Simulation summary

Co6CuAg [Pmm2, orthorhombic] by EAM (force field) → transverse speed of sound in a polycrystal 2.353 km/s, elastic Debye temperature 343.6 K
Y4NiRu3Ga [Cm, monoclinic] by DFT (r2SCAN) → formation energy -0.4 eV/atom
Zr2Sn [P63/mmc, hexagonal] by MS-B86bl → calculated band gap 0.0 eV
MoSi [P4/nmm, tetragonal] by DFT-LDA → density of states within about 0.4 eV of the Fermi level 0.372 states/eV per atom